Simulation summary

HSE06 predicts that monoclinic F6H6HfO2 (C2/c, monoclinic) has a computed least direct gap of 9.62 eV, a computed band gap with spin-orbit coupling of 9.62 eV and a computed least direct gap with spin-orbit coupling of 9.62 eV. r²SCAN+rVV10 gives SbICl8 (P41) a computed least direct gap of 1.92 eV and a computed band gap with spin-orbit coupling of 1.92 eV. HSE06 predicts that monoclinic O2Yb (C2/m, monoclinic) has a computed least direct gap of 4.52 eV. r²SCAN+rVV10 gives CrO3 (Pmc21) a computed least direct gap of 2.00 eV. In experiments on CrO3 (Ama2), the band gap is 2.0 eV.